| crystal | symmetry | case | functional | remark | result |
|---|---|---|---|---|---|
| MgPb3S3Se | R3m | +1.5% biaxial strain in the (0001) plane | DFT (LDA) | - | calculated bandgap 0.39 eV |
| La₂Pt | Pnma, No. 62 | - | DFT (r2SCAN) | - | formation energy per atom -0.92 eV per atom |
| IrRhSi₂ | P2₁/m, No. 11 | (010) plane strained biaxially by +0.5% | AM05 | doubtful: the average over energy may be far from the value at the Fermi level itself, and can even change the other way | density of states within about 0.2 eV of the Fermi energy 0.333 states/eV per atom |
| AlTe (aluminium monotelluride) | C2/m, No. 12 | lattice fixed to that of GaTe | DFT (LDA) | - | calculated lowest direct bandgap 1.364 eV |